Simulation summary

| formula | symmetry | case | experiment | theory | result |
|---|---|---|---|---|---|
| R8 Si | R-3, rhombohedral | -0.5% strain applied along the [0001] axis | unstrained Si (cubic, Fd-3m): density 2.33 g/cm³ (298 K) | PBE | a-axis length 9.468 Å; cell length c 5.635 Å; crystal density 2.558 g/cm³; average distance from each atom to its closest neighbor 2.368 Å; minimum first-shell coordination distance d_min of Si 2.363 Å; longest Si–X distance (X = first-shell neighbor) 2.427 Å |
| γ′-Fe3PdN | - | +3% equibiaxial strain in (001) | - | PBE | D(E) averaged from about 0.2 eV below to about 0.2 eV above EF 0.845 states/eV per atom; spin polarization near the Fermi level -63.27 %; maximum local spin moment 2.607 μB |